Crystal	Case	Theory	Remark	Change in beryllium 1s binding energy from its perfect-crystal value [eV]
α-BeO	hydrogen interstitial defect (H<sub>i</sub>), charge -1, atom: Be with 1 H at 1.43 Å and 4 O at 1.68 to 1.85 Å, 1.4 Å from the defect	HSE06 ΔSCF on r2SCAN geometries	such values missed their lab check, which had only other elements	-0.84